Calculated properties

| formula | system | method | remark | impurity segregation energy at its preferred segregation site, relative to its preferred site in bulk molybdenum (negative if bound) [eV] |
|---|---|---|---|---|
| O at the Σ9 symmetric tilt GB in bcc Mo with boundary plane (221) and tilt axis [1-10] | areal solute density 1.12 atoms/nm² | r²SCAN | this method missed its lab check | -2.85 |